Computed values

- Pd9Cu2Zn (space group P4/mmm), V_{Pd}^{0} center (site 1 of 4), 48-atom supercell: DFT (PBEsol) DOS near E_F (about ±0.4 eV) 0.909 states/eV per atom
- 1T-VSe2 (space group P-3m1), In substituting for V, 1 in 9: rVV10 DOS near E_F (about ±0.4 eV) 0.715 states/eV per atom, spin polarisation of the electronic states near the Fermi level 4.86 %